GdCo2B2 (I4/mmm) by GGA-PBE → largest local moment 6.94 μB, μ_0M_s 0.00 T, spin polarization ratio at the Fermi energy (absolute value) 0.0 %, energy by which FM order is favored over the best competing order -1 meV per magnetic atom; vs experiment: saturation moment per atom 1.4 μB (single crystal)
Sr2CrVO6 (Fm-3m) by HSE06 hybrid DFT → largest local moment 2.35 μB, μ_0M_s 0.00 T, energy by which FM order is favored over the best competing order -42 meV per magnetic atom
titanium difluoride (P-31m) by r2SCAN+U → largest local moment 1.44 μB
γ′-TiCo3 by r2SCAN meta-GGA → largest local moment 1.33 μB, μ_0M_s 0.71 T, spin polarization ratio at the Fermi energy (absolute value) 93 %
CoZn6P4 (P-43m) by r2SCAN meta-GGA → largest local moment 1.48 μB, μ_0M_s 0.00 T, spin polarization ratio at the Fermi energy (absolute value) 0.0 %, energy by which FM order is favored over the best competing order -23 meV per magnetic atom
LiCoGe (P-3m1) by r2SCAN meta-GGA → largest local moment 0.84 μB, μ_0M_s 0.00 T, spin polarization ratio at the Fermi energy (absolute value) 0.0 %, energy by which FM order is favored over the best competing order -14 meV per magnetic atom
AlMoCl6 (C2/m) by r2SCAN+rVV10 → largest local moment 1.92 μB, μ_0M_s 0.00 T, energy by which FM order is favored over the best competing order -157 meV per magnetic atom
Ni3V2S6 (R-3) by r2SCAN meta-GGA → largest local moment 1.39 μB, μ_0M_s 0.14 T, spin polarization ratio at the Fermi energy (absolute value) 16 %
Cr4Re2B3 (I4/mcm) by r2SCAN meta-GGA → largest local moment 1.19 μB, μ_0M_s 0.00 T, spin polarization ratio at the Fermi energy (absolute value) 0.0 %, energy by which FM order is favored over the best competing order -9 meV per magnetic atom
Mn4FeRh (Cmmm) by r2SCAN meta-GGA (remark: the magnetic order is undecided) → largest local moment 3.76 μB, μ_0M_s 0.00 T, spin polarization ratio at the Fermi energy (absolute value) 0.0 %, energy by which FM order is favored over the best competing order -272 meV per magnetic atom
KMn3O6 (P2_1/c) by r2SCAN+U → largest local moment 3.24 μB, μ_0M_s 0.25 T, energy by which FM order is favored over the best competing order -2 meV per magnetic atom
Fe2RhCl6 (Pnnm) by r2SCAN+rVV10 → largest local moment 3.47 μB, μ_0M_s 0.00 T, energy by which FM order is favored over the best competing order -15 meV per magnetic atom